DFT results

When the band of the Mo-O stretch of O bonded to Mo and Si (mixed with the Si-O stretch of O bonded to Mo and Si; motion of the slab's own bonds; one mode per cell) at the reacting site after the step O-H* + MoO2Cl2 → O-MoO2Cl* + HCl on Si(100)-(2×1), with one OH and one H on each dimer, and every OH on the same side of the row (1.2 nm² cell) is calculated with DFT-PBEsol (remark: the product may have lower forms), the avg. bond length (stretching bonds) is 1.860 Å.
When the band of the O-H stretch of weakly hydrogen-bonded OH bonded to Si (one mode per cell) at the reacting site after the step O-H* + GaMe3 → O-GaMe2* + CH4 on (101)-oriented alpha-cristobalite SiO₂ with 4.9 Q3 Si-OH surface sites per nm² (slab model with a cell area of 1.6 nm²) is calculated with r²SCAN+rVV10 (remark: the product may have lower forms), the avg. bond length (stretching bonds) is 0.971 Å, the k∥ (Cartesian, interatomic, along the bond) is 45.7 eV/Å² and the d(H···O) is 2.23 Å.
When the band of the Mo-Cl stretch of Cl bonded to Mo (mixed with the skeletal bend at Mo bonded to Cl, two O and Si; one mode per cell) at the reacting site after the step Si-H* + MoO2Cl2 → Si-MoO2Cl* + HCl on Si0.5Ge0.5(100)-(2×1), with one H on each dimer atom (1.2 nm² cell) is calculated with r²SCAN+rVV10 (remark: one random arrangement of the alloy; the product may have lower forms), the avg. bond length (stretching bonds) is 2.269 Å, the k∥ (Cartesian, interatomic, along the bond) is 15.2 eV/Å² and the share of the assigned vibration in the band is 73 %.
When the band of the Al-F stretch of F bonded to Al (the lower in wavenumber of 2 such; 9 modes per cell) on fluorinated α-Al2O3(1-102), with 8.2 terminal F and 8.2 bridging F per nm² (slab model with a cell area of 1.2 nm²) is calculated with DFT-PBEsol, the avg. bond length (stretching bonds) is 1.634 Å.
When the band of the antisymmetric Si-N stretch of NH bonded to two Si (one mode per cell) at the reacting site after the step N-H* + Si(nPr)Cl3 → N-Si(nPr)Cl2* + HCl on β-Si₃N₄(0001) functionalized with NH₂ at 6.0/nm² and NH at 6.0/nm² (slab model with a cell area of 1.5 nm²) is calculated with rev-vdW-DF2 (remark: the product may have lower forms), the avg. bond length (stretching bonds) is 1.709 Å.
We ran DFT-PBEsol on the band of the N-H stretch of hydrogen-bonded NH2 bonded to Al (one mode per cell) at the reacting site after the step N-H* + SiMe3(NMe2) → N-SiMe3* + HNMe2 on AlN(101̄0) with all Al on-top sites singly occupied by NH₂ and all N on-top sites by H (slab model with a cell area of 0.9 nm²) (remark: the product may have lower forms) and found that its avg. bond length (stretching bonds) is 1.031 Å.
We ran rev-vdW-DF2 on the band of the Ge-H stretch of GeH bonded to two Ge (one mode per cell) at the reacting site after the step GeH3* → GeH* + H2(g) (at two bonded surface atoms (Ge-GeH3 and Ge-H)) on H-terminated Ge(110) (apart from the reaction site) (slab model with a cell area of 1.4 nm²) (remark: the product may have lower forms) and found that its avg. bond length (stretching bonds) is 1.604 Å.
We ran DFT-PBEsol on the band of the O-H stretch of OH bonded to Ga (6 modes per cell) on GaAs(110) with all Ga on-top sites singly occupied by OH and all As on-top sites by H (slab model with a cell area of 1.4 nm²) and found that its avg. bond length (stretching bonds) is 0.974 Å.
When the band of the Hf-O stretch of OH bonded to two Hf (mixed with the skeletal bend at Hf bonded to three Br and three O; one mode per cell) at the reacting site after the step O-H* + HfBr4 → O-HfBr3* + HBr on hydroxylated monoclinic HfO2(-111), with 2.3 terminal OH and 2.3 bridging OH per nm² (1.3 nm² cell) is calculated with rev-vdW-DF2 (remark: the product may have lower forms), the avg. bond length (stretching bonds) is 2.156 Å.
When the band of the antisymmetric C-H stretch of CH2 bonded to C and S (mixed with the antisymmetric C-H stretch of CH3 bonded to C; one mode per cell) at the reacting site after the step EtSH → SEt* + H* (EtSH dissociates at a bond to H) on bare Ru(0001) (1.0 nm² cell) is calculated with r²SCAN+rVV10 (remark: the product may have lower forms), the avg. bond length (stretching bonds) is 1.093 Å, the k∥ (Cartesian, interatomic, along the bond) is 30.4 eV/Å² and the share of the assigned vibration in the band is 66 %.